LDA predicts that a rhenium-on-molybdenum substitution (ReMo) in D019 MoCo$_3$ (P6$_3$/mmc) (16.7% Re doping) has a density of states within about 0.4 eV of the Fermi energy of 0.992 states/eV per atom, a total spin magnetic moment of the cell of 0.002 μB and a maximum spin magnetic moment on a single atom of 0.000 μB.

r2SCAN gives a neutral yttrium vacancy defect (VY) (next to 1 P, 2 Pt and 3 Se) in rhombohedral Y$_8$Pt$_3$PSe$_4$ (R-3m) (supercell size: 32 atoms) a density of states within about 0.4 eV of the Fermi energy of 0.553 states/eV per atom.

r2SCAN gives Al substituting for Mg in CaMg4Pd2 (P42/mnm) (1 in 16) a density of states within about 0.4 eV of the Fermi energy of 0.396 states/eV per atom.

HSE06 predicts that a neutral aluminum-on-tantalum antisite defect (AlTa) (site 1 of 3) in hexagonal Ta$_6$CrAlC$_4$ (P-6m2) (supercell size: 48 atoms) has a density of states within about 0.4 eV of the Fermi energy of 0.223 states/eV per atom.